Computed values

formula  space group  case  theory  remark  result
Co2CuAl2  Fmmm  -  BEEF-vdW  -  density of states within about 0.4 eV of the Fermi level 0.715 states/eV per atom; spin polarisation near the Fermi level -51.34 %; largest spin moment on one atom 1.213 μB
Ti3Co2Au3  P-62m  -  r2SCAN+rVV10  -  density of states within about 0.4 eV of the Fermi level 0.653 states/eV per atom
CaAg2Sn2  Fmmm  -  r2SCAN  -  density of states within about 0.4 eV of the Fermi level 0.350 states/eV per atom
Mg4La5Ag  P4/mmm  -  r2SCAN+D3(BJ)-ATM  -  density of states within about 0.4 eV of the Fermi level 0.993 states/eV per atom
L12 Fe<sub>3</sub>Ge  -  iron-site bismuth (Bi<sub>Fe</sub>), doped with 16.7% bismuth  optB88-vdW  -  density of states within about 0.4 eV of the Fermi level 1.180 states/eV per atom; spin polarisation near the Fermi level -19.08 %; net spin moment of the cell 6.881 μB; largest spin moment on one atom 2.540 μB
Cr-Pt-Ni compound CrPt<sub>2</sub>Ni  I-4m2  -  PBEsol  -  density of states within about 0.4 eV of the Fermi level 1.198 states/eV per atom; largest spin moment on one atom 2.212 μB
SrRhAs  P63/mmc  -  mBEEF  -  density of states within about 0.4 eV of the Fermi level 0.751 states/eV per atom
CGe<sub>4</sub>Si<sub>5</sub>  Cm  silicon-site aluminum (Al<sub>Si</sub>) (site 4 of 5), 1/20 substitution  HSEsol  -  density of states within about 0.4 eV of the Fermi level 0.088 states/eV per atom
tin silicide SnSi<sub>5</sub>  P3m1  neutral silicon antisite on the tin site (Si<sub>Sn</sub>) (site 1 of 2), supercell of 36 atoms  OFR2  -  density of states within about 0.4 eV of the Fermi level 0.082 states/eV per atom
Cr-Mn-Ni compound CrMnNi<sub>6</sub>  P4/mmm  -  r2SCAN  -  density of states within about 0.4 eV of the Fermi level 0.869 states/eV per atom; spin polarisation near the Fermi level 12.61 %; largest spin moment on one atom 3.660 μB
yttrium palladium zinc germanide YPdZnGe<sub>2</sub>  I-4m2  -  PBEsol  -  density of states within about 0.4 eV of the Fermi level 0.222 states/eV per atom
ZrTiSeTe3  Pm  -  LDA  -  density of states within about 0.4 eV of the Fermi level 0.453 states/eV per atom
tantalum aluminum silicide Ta<sub>4</sub>AlSi  P4/mcc  neutral silicon vacancy defect (v<sub>Si</sub>), supercell of 24 atoms  HSE03  -  density of states within about 0.4 eV of the Fermi level 0.508 states/eV per atom
AgMgO<sub>6</sub>Se<sub>2</sub>  C2/m  selenium-site antimony (Sb<sub>Se</sub>), 1/6 substitution  AM05  doubtful: the average over energy may be far from the value at the Fermi level itself, and can even change the other way  density of states within about 0.4 eV of the Fermi level 0.321 states/eV per atom
HfAu2In  Fm-3m  -  r2SCAN+rVV10  -  density of states within about 0.4 eV of the Fermi level 0.295 states/eV per atom
Ru2O5  C2/m  -  r2SCAN  -  density of states within about 0.4 eV of the Fermi level 0.446 states/eV per atom
Ca-La-Pt compound Ca<sub>3</sub>LaPt<sub>8</sub>  Cm  calcium-site yttrium (Y<sub>Ca</sub>) (next to 4 Ca and 12 Pt), 1/9 substitution  r2SCAN  -  density of states within about 0.4 eV of the Fermi level 0.567 states/eV per atom
Y-Zn-Sn compound YZnSn  P6<sub>3</sub>/mmc  -  r2SCAN+SOC  -  density of states within about 0.4 eV of the Fermi level 0.174 states/eV per atom
trititanium aluminide  Pm-3n  aluminum-site mercury (Hg<sub>Al</sub>), 1/8 substitution  r2SCAN  -  density of states within about 0.4 eV of the Fermi level 1.315 states/eV per atom
Nb2MoReSe8  Pmm2, orthorhombic  neutral Re antisite on the Se site (site 2 of 4), 24-atom cell  MS-B86bl  -  density of states within about 0.4 eV of the Fermi level 0.368 states/eV per atom
barium cadmium rhenium oxide Ba<sub>2</sub>CdReO<sub>6</sub>  Fm-3m  barium-site strontium (Sr<sub>Ba</sub>), 1/8 substitution  PBEsol  -  density of states within about 0.4 eV of the Fermi level 0.438 states/eV per atom; spin polarisation near the Fermi level 49.73 %; net spin moment of the cell 3.949 μB; largest spin moment on one atom 0.483 μB
Au-Zn-In compound Au<sub>14</sub>ZnIn  P4/mmm  -  PBEsol  -  density of states within about 0.4 eV of the Fermi level 0.319 states/eV per atom
Ta-Nb-Ni-Al compound Ta<sub>2</sub>NbNi<sub>3</sub>Al<sub>6</sub>  Cm  neutral niobium antisite on the aluminum site (Nb<sub>Al</sub>) (site 1 of 6), supercell of 36 atoms  r2SCAN  -  density of states within about 0.4 eV of the Fermi level 0.585 states/eV per atom
C<sub>2</sub>N<sub>4</sub>Ta<sub>3</sub>W<sub>3</sub>  P3m1  nitrogen-site chlorine (Cl<sub>N</sub>) (site 3 of 4), 1/16 substitution  HSE12s  -  density of states within about 0.4 eV of the Fermi level 0.199 states/eV per atom